Calculated properties

SrGe₄Se₂S₃ in No. 71 / r²SCAN / lowest optical phonon at the zone centre (negative if imaginary): -149.2 cm⁻¹
Pb2Zn3S3Se2 in R3m, on the lattice of Hg2Zn3S3Se2 / PET-MAD-S 1.6 (machine-learned potential) / lowest optical phonon at the zone centre (negative if imaginary): -47.57 cm⁻¹
CdAs2 in I4122, -1.5% biaxial strain in the (110) plane / HSE06 / lowest optical phonon at the zone centre (negative if imaginary): 51.86 cm⁻¹
In₂Ga₂AsBi₃ in No. 25 / PET-OMat-S (machine-learned potential) (remark: metallic, and in good metals electrons carry most of the heat; the lattice part leaves out scattering by electrons, so may be too high) / lowest optical phonon at the zone centre (negative if imaginary): 20.95 cm⁻¹ / mean lattice thermal conductivity at 300 K: 2.866 W/(m K) / mean lattice thermal conductivity at 300 K with a single isotope of each element: 2.870 W/(m K)
Fe₂PtPd in No. 65 / PET-OMat-S (machine-learned potential) / lowest optical phonon at the zone centre (negative if imaginary): 64.91 cm⁻¹
Hf₃Ti₂In in No. 65, at 1.5 GPa / PET-MAD-S 1.6 (machine-learned potential) / lowest optical phonon at the zone centre (negative if imaginary): 100.6 cm⁻¹
Sr2AlNbO6 in Fm-3m / r²SCAN (remark: doubtful: two programs disagree under PBEsol) / lowest optical phonon at the zone centre (negative if imaginary): 44.72 cm⁻¹
ordered In₀.₇₅Ga₀.₂₅N in No. 215 / r²SCAN / lowest optical phonon at the zone centre (negative if imaginary): 121.1 cm⁻¹
SrZn₂AlSi in No. 44 / PBEsol / lowest optical phonon at the zone centre (negative if imaginary): 106.7 cm⁻¹ / electron-phonon coupling constant λ: 0.227 / electrons' mean free path at 300 K: 17.29 nm
CuAl₃As₂Te₂ in No. 115 / r²SCAN / lowest optical phonon at the zone centre (negative if imaginary): 54.18 cm⁻¹
Ti3TaNb2W3Al3 in Imm2 / PBEsol / lowest optical phonon at the zone centre (negative if imaginary): 81.77 cm⁻¹
SrGaInS₄ in No. 125 / MACE-MPA-0 (machine-learned potential) / lowest optical phonon at the zone centre (negative if imaginary): 39.31 cm⁻¹
InAl4N2As3 in I-4m2 / r²SCAN / lowest optical phonon at the zone centre (negative if imaginary): 49.91 cm⁻¹
Cs₄In₄PoTe₃ in No. 107 / PET-MAD-S 1.6 (machine-learned potential) / lowest optical phonon at the zone centre (negative if imaginary): -34.40 cm⁻¹
In₄Al₃P₂Sb₅ in No. 160, on the lattice of In4Al3As2Sb5 / r²SCAN / lowest optical phonon at the zone centre (negative if imaginary): 24.90 cm⁻¹
ordered Al₀.₅In₀.₂₅Ga₀.₂₅P₀.₂₅Sb₀.₇₅ in No. 38 / AM05 / lowest optical phonon at the zone centre (negative if imaginary): 28.59 cm⁻¹